At the r2SCAN meta-GGA level, CsNO in Amm2, No. 38 shows an E<sub>f</sub> of -0.25 eV atom⁻¹.

According to PET-OMAD-S (machine-learned potential), calcium fluoride (CaF<sub>2</sub>) in Fm-3m, No. 225 (+0.75% uniaxial strain along [110]) has an E<sub>strained</sub> − E<sub>unstrained</sub> of 0.247 meV atom⁻¹ and a uniaxial stress σ (positive in tension) of 0.772 GPa.